## Ga3AlP4 (space group P-43m), Er on Al's site, an ordered alloy
r2SCAN with HSE06 band edges results
single stable charge state of the dopant: 0.00 e

## InSb, gadolinium incorporated on the indium sublattice
r2SCAN+rVV10 with HSE06 band edges results
remark: this method missed its lab check
single stable charge state of the dopant: 0.00 e

## monoclinic BiSbTe3 (space group P2/m), iridium incorporated on the antimony sublattice, an ordered alloy
r2SCAN+rVV10 with HSE06 band edges results
remark: this method missed its lab check
single stable charge state of the dopant: 0.00 e

## orthorhombic Sb2Se3 (space group Pnma), sodium in an interstitial position
HSE06 hybrid DFT results
remark: the carriers may be the host's own; a lower state may be missing; a further charge may be stable; this method missed its lab check
single stable charge state of the dopant: 1 e

## monoclinic As2Se3 (space group P21/c), Te on Se's site, on the 4e site with 2 As neighbours at a mean 2.45 Å
r2SCAN+rVV10 with HSE06 band edges results
remark: a further charge may be stable
single stable charge state of the dopant: 0.00 e